Computed values

MgZr3Pt2PdIn2 in Amm2 by r2SCAN => unit cell dimension a 3.557 angstrom, unit-cell parameter b 13.16 angstrom, c-axis length 7.405 angstrom, ρ_calc 9.813 g cm⁻³, mean nearest-neighbour distance 2.727 angstrom, minimum atomic pair distance r_min 2.590 angstrom